Calculated properties

compound	space group	theory	result
In1 La1 O5 Si1	No. 15	HSE06	net magnetization 0.0 μ_B/atom
Ca1 Li1 Sb1	No. 216	r²SCAN	average volume per atom 30 Å³/atom